Q: What does optB88-vdW//rev-vdW-DF2 give for the formation of Al(CH3CH(CH2)CH3)2Cl* and Ti(CH3)Cl2* from Al(CH3CH(CH2)CH3)2* and Ti(CH3)Cl3* on the Al termination of γ-TiAl(110) (remark: the same calculation in rev-vdW-DF2 missed its lab check; only an estimate, as no saddle converged)?
A: The activation barrier from the separately adsorbed reactants is 0.47 eV.

Task: estimate the HSE06 (partly with r²SCAN force constants) + T-matrix and Boltzmann transport result for N incorporated on the O sublattice in magnesium oxide (MgO) (uncharged, spin moment 1 μB per defect, 1e20 defects per cm³) (remark: the same calculation in r2SCAN missed its lab check; leaves out scattering by the defect's spin or reorientation; the change in the bonds probably reaches beyond the atoms calculated).
Answer: lattice thermal conductivity at 300 K (free paths limited by boundaries to 20 nm) 18.0 W/(m K), lattice thermal conductivity at 300 K (free paths limited by boundaries to 100 nm) 28.3 W/(m K) and lattice thermal conductivity at 300 K (free paths limited by boundaries to 1000 nm) 37.6 W/(m K)

Q: What does GGA-PBEsol give for the band of the bend of OH bonded to two Al (mixed with the bend of OH bonded to two Al and Hf; the 2nd highest in wavenumber of 4 such; 2 modes per cell) at the reacting site after the step O-H* + O-HfCl3* → (O)2HfCl2* + HCl (earlier: HfCl4 binds at O-H and loses Cl as HCl) on hydroxylated α-Al2O3(0001), with 15.3 bridging OH per nm² (1.4 nm² cell) (remark: not checked against measurements; the product may have lower forms; rough, from few k-points)?
A: The infrared intensity (per cell, summed over both in-plane directions) is 260 km/mol.

Q: What does RPBE give for Rh self-diffusion along the coincidence interface of Rh(111) with Al-terminated α-Al2O3(0001) (3:1 lattice match, 30° rotation, strains of -2.2% and -2.2% in Al2O3) (remark: the same calculation in r2SCAN missed its lab check; an idealized interface; the cell's two interfaces act on each other across the thin layer)?
A: The migration barrier of the Rh vacancy (along [-101]) is 1.46 eV, the migration barrier of the Rh vacancy (along [1-21]) is 1.46 eV, the migration barrier of the Rh self-interstitial (along [-101]) is 1.32 eV and the migration barrier of the Rh self-interstitial (along [1-21]) is 1.32 eV.

Q: What does transition-state theory on optB88-vdW//r²SCAN+rVV10 give for the reaction Hf(OtBu)4 → C16H35HfO4* + H* (by C-H scission; Hf(OtBu)4 = tetrakis(tert-butoxo)hafnium) at a full inhibitor layer of (dimethylamino)trimethylsilane (bound by SiMe3(NMe2) → SiC5H14N* + ½ H2; 2.0 per nm²), less one molecule per cell, on clean (110) surface of tungsten (at a gas pressure of 10 Pa, in a 1.48 nm² simulation cell) (remark: not checked against measurements; assumes that the H is carried off; with estimated vibrations)?
A: The log10 of the net rate per site in s⁻¹, ignoring competing reactions (150 °C) is 3.5, the log10 of the net rate per site in s⁻¹, ignoring competing reactions (250 °C) is 2.6 and the log10 of the net rate per site in s⁻¹, ignoring competing reactions (350 °C) is 1.0.

Q: What does rev-vdW-DF2 give for the reaction CH2N(a) → HCN(a) + H(a) on IrSi(011), Si termination, b < a < c axis convention?
A: The C-H distance in the transition state (breaking bond) is 1.55 Å, the magnitude of the transition state's imaginary frequency (rigid slab) is 821 cm-1, the net Bader charge on the adsorbate in the transition state is -0.98 e and the zero-point correction to the forward barrier is -0.14 eV.

Task: estimate the r²SCAN + T-matrix and Boltzmann transport result for Ga incorporated on the C sublattice in 3C-silicon carbide (1 × 10^20 defects per cm^3, each with charge +2 and 3 unpaired electrons, no phonon scattering by free carriers) (remark: this method missed its lab check on dopants that give free carriers; the defect's scattering is probably a little low; leaves out scattering by the defect's spin or reorientation; may not be converged in the phonon mesh).
Answer: lattice thermal conductivity at 300 K (free paths limited by boundaries to 20 nm) 28.6 W/(m K), lattice thermal conductivity at 300 K (free paths limited by boundaries to 100 nm) 60.6 W/(m K) and lattice thermal conductivity at 300 K (free paths limited by boundaries to 1000 nm) 97.9 W/(m K)

Q: What does r²SCAN+rVV10 give for the reaction N-SiH2I* + NH2 → N-SiHI* + NH3 (hydrogen abstraction by a radical; following N-H* + SiH2I2 → N-SiH2I* + HI; the grafted Si is bonded to one NH of the surface) on (0001) surface of β-Si3N4 covered with NH2 (6.0 nm⁻²) and NH (6.0 nm⁻²) (1.50 nm² supercell)?
A: The highest occupied level of the slab (before the step, relative to vacuum) is -4.80 eV, the lowest unoccupied level of the slab (before the step, relative to vacuum) is -0.94 eV and the change in the cell's outward dipole (at the transition state, from the surface before the step) is 0.18 e Å.

Q: What does HSE06 on r²SCAN+rVV10 geometries give for antipolar orthorhombic (Pbca) ZrO2 with Cr on 6.25% of the cation sites and compensating vacancies on 1.56% of the O sites (stress-free, one quasi-random Zr30Cr2O63 cell) (remark: not checked against measurements)?
A: The energy relative to the polar Pca21 phase is 1.2 meV per formula unit.

Q: What does transition-state theory on optB88-vdW//r²SCAN+rVV10 give for the reaction O-H* + Hf(NMe2)4 → O-Hf(NMe2)3* + HNMe2 (Hf(NMe2)4 = tetrakis(dimethylamido)hafnium) at a full inhibitor layer of (dimethylamino)trimethylsilane (bound by SiMe3(NMe2) + H* → SiC3H9* + C2H7N; 0.7 per nm²) on methylated amorphous SiO2 with 2.8 × 10¹⁴ Si-CH3/cm² and 1.4 × 10¹⁴ OH/cm² (SiOCH model) (at a gas pressure of 10 Pa, in a 1.45 nm² simulation cell) (remark: not checked against measurements; from a constrained structure, not a true saddle; one patch of a glass that a learned potential made; the slab may have a lower form; the top may be a constrained point on the way into the layer; with estimated vibrations)?
A: The Arrhenius activation energy of the reaction from the adsorbed state (250 °C) is 0.58 eV, the log10 of the rate constant of the reaction from the adsorbed state in s⁻¹ (250 °C) is 4.3, the log10 of the reverse rate constant in s⁻¹ (250 °C) is -0.1 and the log10 of the reaction probability per collision (250 °C) is -4.8.

Task: estimate the transition-state theory on optB88-vdW//r²SCAN+rVV10 result for the reaction Ru(chd)(CO)3 → C9H7O3Ru* + H* (by C-H scission; Ru(chd)(CO)3 = tricarbonyl(1,3-cyclohexadiene)ruthenium) on clean (111) surface of platinum (at a gas pressure of 10 Pa, in a 1.07 nm² simulation cell) (remark: r2SCAN+rVV10 missed its lab check on sticking probabilities; its electronic state is in doubt; with estimated vibrations).
Answer: log10 of the reaction probability per collision (250 °C) 0.0

Q: What does transition-state theory on ωB97M-V//r²SCAN+rVV10 give for the reaction Ru(EtCp)(NC4H4) → RuC11H13N(H)* (in which the surface's O-H bond parts, with what it took from the surface in brackets; Ru(EtCp)(NC4H4) = (ethylcyclopentadienyl)(pyrrolyl)ruthenium) on amorphous Ta2O5 surface with an OH density of 4.7 nm⁻² (at a gas pressure of 10 Pa, in a 1.27 nm² simulation cell) (remark: r2SCAN+rVV10 missed its lab check on sticking probabilities; no saddle was found; one patch of a glass that a learned potential made; the path is probably at a poor site; the product can fall back, so it assumes a further step that takes 1 s; the slab has a lower form)?
A: The log10 of the net rate per site in s⁻¹, ignoring competing reactions (150 °C) is -4.4, the log10 of the net rate per site in s⁻¹, ignoring competing reactions (250 °C) is -3.7, the log10 of the net rate per site in s⁻¹, ignoring competing reactions (350 °C) is -3.2 and the log10 of the net rate per site in s⁻¹, ignoring competing reactions (450 °C) is -3.8.

Q: What does r²SCAN with spin–orbit coupling give for Chevrel-phase Mo3Te4 (structure optimized with r2SCAN) (remark: its Fermi surface is small, so slight doping could change this greatly)?
A: The ballistic conductance per area (across the (0001) plane) is 0.0374 ×10¹⁵ S/m², the ballistic conductance per area (across the (10-10) plane) is 0.0524 ×10¹⁵ S/m², the ballistic conductance per area (across the (11-20) plane) is 0.0518 ×10¹⁵ S/m² and the ballistic conductance per area (across the (10-11) plane) is 0.0472 ×10¹⁵ S/m².

Task: estimate the r²SCAN+rVV10 result for a gain peak (mostly the Si-H stretch of SiH bonded to three Si) in the infrared difference spectrum (after less before, reacting groups only, field normal to the surface, 20 cm-1 line width) of the step Si-H* + Hf(NEtMe)4 → Si-Hf(NEtMe)3* + HNEtMe on H-saturated Si(100)-2×1 (two H per dimer, one on each Si) (cell area 1.2 nm²) (remark: not checked against measurements; this method's intensities are noisy on Si and Ge, and weak ones by twofold or more; the product may have lower forms).
Answer: infrared intensity gained (per cell, as that of one line of the same height) 23 km/mol

Task: estimate the r²SCAN+rVV10 result for Sn-doped anatase TiO2 (2 Sn replacing Ti per 8 f.u.) (C2/m, one SQS, σij = 0) (remark: not checked against measurements).
Answer: share of O in the valence band edge 0.95 and share of Ti in the conduction band edge 0.98

Q: What does TASK on r²SCAN+rVV10 geometries give for a wurtzite Al0.67Sc0.33N(0001) film sandwiched between C-terminated TiC(111) electrodes under short-circuit conditions (monodomain ordered-alloy slab of 8 cation planes, minority cations forming zigzag chains, NaCl-structure TiC strained to be commensurate with the slab) (remark: the same calculation in HSE06 missed its lab check; the electrode is strained by up to 7.1%; an electrode reconstructed; an interface reacted; a band edge is near the Fermi level in r2SCAN+rVV10, so carriers may spill into the film)?
A: The electron barrier (interface that the polarization points away from) is 3.44 eV, the electron barrier (interface that the polarization points toward) is 1.75 eV, the hole barrier (interface that the polarization points away from) is 0.10 eV and the hole barrier (interface that the polarization points toward) is 1.79 eV.

Q: What does LAK on r²SCAN geometries give for an O atom (bonded to 1 In and 3 Zn; 3.11 Å from the defect) at an O vacancy holding one H (charge +1; as H on metal; the missing O was bonded to 1 In and 3 Zn; nearest metals Zn at 1.9 Å, Zn at 2.0 Å, In at 2.3 Å, Zn at 2.4 Å and Zn at 3.1 Å) in a-In-Zn-O (cation ratio In:Zn = 1:3) (remark: such values missed their lab check; a learned potential made the glass)?
A: The quadrupole coupling C_Q of ¹⁷O is -1.75 MHz.

Q: What does HSE give for V_O plus 2 N replacing 2 neighboring O, near the a-Al2O3/a-InGa3Zn2O8 heterointerface (0.3 Å deep in a-InGa3Zn2O8, measured from interface 1) (remark: one site in one model; the defect moves or rebonds away from this site; includes a wider rearrangement of the stack; this method missed its lab check)?
A: The transition level above valence band of amorphous InGa3Zn2O8 (+4/+3) is 1.89 eV.

Q: What does ωB97M-V//ωB97X-D3(BJ) give for the gas-phase dissociative electron attachment e⁻ + Mo(O)Me → MoO + CH3⁻ (remark: not checked against measurements)?
A: The thermochemical threshold energy at 0 K is 2.83 eV.

Q: What does PBE0-D3(BJ)//ωB97X-D3(BJ) give for the gas-phase dissociative electron attachment e⁻ + AsCl2(NEt2) → AsCl(NEt2)⁻ + Cl (remark: not checked against measurements)?
A: The thermochemical threshold energy at 0 K is 1.99 eV.

Q: What does HSE06 on r²SCAN geometries give for an O atom (bonded to 3 In and 1 Ga; 2.92 Å from the defect) at an O vacancy (charge 0; the missing O was bonded to 3 In and 1 Ga; nearest metals Ga at 1.5 Å, In at 1.8 Å, In at 2.4 Å, In at 3.3 Å and Ga at 3.3 Å) in a-In-Ga-O (cation ratio In:Ga = 3:1) (remark: such values missed their lab check; a learned potential made the glass)?
A: The quadrupole coupling C_Q of ¹⁷O is 3.41 MHz.

Q: What does harmonic transition-state theory on RPBE//rev-vdW-DF2 give for the reaction Co(Me-amd)* → Co(CH3NC(CH3)NCH2)* + H* on Co/Si-terminated CoSi(100) (Me-amd: N,N'-dimethylacetamidinate) (remark: the barrier may be too low, as DFT didn't follow the whole path)?
A: The log10 of the forward rate constant in s⁻¹ (200 °C) is 9.4, the log10 of the forward rate constant in s⁻¹ (300 °C) is 10.2 and the log10 of the forward rate constant in s⁻¹ (400 °C) is 10.8.

Task: estimate the optB88-vdW//rev-vdW-DF2 result for the reaction cyclo[C(CHCH)CHCHCHCH]* → cyclo[C(CCH)CHCHCHCH]* + H* on Mo(110) (remark: not checked against measurements).
Answer: reaction energy (each species adsorbed separately) -0.35 eV

Q: What does GGA-PBEsol give for KZrS2 (space group #166) (structure optimized with r2SCAN) (remark: the lattice has imaginary phonons at 295 K in one or more functionals)?
A: The product ρλ of resistivity and mean free path (constant mean free path, along a) is 13.7 ×10⁻¹⁶ Ω m², the product ρλ of resistivity and mean free path (constant mean free path, along c) is 204 ×10⁻¹⁶ Ω m² and the product ρλ of resistivity and mean free path (constant mean free path, from the conductivity's mean over directions) is 19.9 ×10⁻¹⁶ Ω m².

Task: estimate the transition-state theory on RPBE//r²SCAN+rVV10 result for the reaction In (adatom) + Ga (top layer) → In (top layer) + Ga (adatom) (an adatom's exchange into the top layer) on bare GaAs(110) (1.35 nm² surface cell) (remark: not checked against measurements).
Answer: log10 of the rate constant of crossing the barrier in s⁻¹ (400 °C) 2.2, log10 of the rate constant of crossing the barrier in s⁻¹ (550 °C) 4.2 and log10 of the rate constant of crossing the barrier in s⁻¹ (700 °C) 5.5

Task: estimate the scalar-relativistic CCSD(T) result for the Ba + Lu system (two neutral atoms in free space) (pair energy minus the sum of the isolated-atom energies, lowest state found) (remark: not checked against measurements).
Answer: interaction energy (1.2 Å apart) 134.5 eV, interaction energy (1.3 Å apart) 91.77 eV, interaction energy (1.4 Å apart) 62.96 eV, interaction energy (1.5 Å apart) 43.66 eV, interaction energy (1.6 Å apart) 30.61 eV and interaction energy (1.8 Å apart) 15.13 eV

Q: What does r²SCAN give for an O atom (bonded to 2 In and 2 Zn; 3.59 Å from the defect) at an O vacancy (charge +2; the missing O was bonded to 2 In and 2 Zn; nearest metals Zn at 2.0 Å, Zn at 2.4 Å, In at 2.4 Å, In at 2.7 Å and Zn at 3.0 Å) in amorphous mixed oxide of indium, gallium and zinc in the atomic proportions 5:1:6 (remark: not checked against measurements; a learned potential made the glass; without the cell's charged background, about 0.2 eV higher per unit of positive charge; with the core hole its sign may differ)?
A: The initial-state O 1s binding-energy shift (relative to its element's mean in the defect-free film) is 0.13 eV and the initial-state O 1s binding-energy shift (relative to the same atom without the defect) is 0.26 eV.

Q: What does LC-ωPBE-D3(BJ)/SMD//B3LYP-D4 give for aqueous-phase scission of the gallium–nitrogen bond in Ga(OH)2(H2O)-NH2 (a molecular model for GaN) by HBr (microsolvated by 3 additional H2O, c(preassociated etchant) = 1 mol/L, entering ligand first adds to the metal center) (remark: this method missed its lab check; the metal has fewer neighbors than in many solids, so may react far more easily than its film; the metal may hold too few waters; ωB97M-V's barriers on metals are below measured ones)?
A: The Gibbs energy barrier at 25 °C (largest rise from the reactants or any minimum reached first) is 43.8 kJ/mol and the log10 of the Eyring rate per bond in s⁻¹ (25 °C, 1 mol/L of preassociated etchant) is 5.1.

Task: estimate the HSE06-D3(BJ)//r²SCAN+rVV10 result for the reaction In* + 3 F* + 2 HNMe2(g) → In vacancy + InF(NMe2)2(g) + 2 HF(g) at a top In atom (originally bonded to 6 F) on InF3(01-12) (1.17 nm² surface cell) (remark: r2SCAN+rVV10 missed its lab check on which materials etch).
Answer: overall reaction energy per atom removed 5.71 eV

Q: What does ωB97M-V//ωB97X-D3(BJ) give for the gas-phase ion-pair formation e⁻ + HNSi → SiN⁺ + H⁻ + e⁻ (parent molecule: iminosilylene) (remark: not checked against measurements)?
A: The thermochemical threshold energy at 0 K is 14.46 eV.

Q: What does HSE06 ΔSCF on r²SCAN geometries give for an In atom (neighbours O at 2.12, 2.16, 2.18, 2.19, 2.22 and 2.26 Å; nearest metal In at 2.98 Å) in a-In-Zn-O (cation ratio In:Zn = 5:1) (quenched sample no. 1, free of defects) (remark: not checked against measurements; a learned potential made the glass)?
A: The core-level In 3d binding-energy shift (relative to its element's mean in the defect-free film) is 0.03 eV.

Q: What does B2GP-PLYP-D3(BJ)//ωB97X-D3(BJ) give for the gas-phase dissociative electron attachment e⁻ + Ti(C5Me5)(OMe)3 → Ti(C5Me5)(OMe)2⁻ + OCH3 (remark: not checked against measurements; a ground state's spin is unsure)?
A: The thermochemical threshold energy at 0 K is 4.00 eV.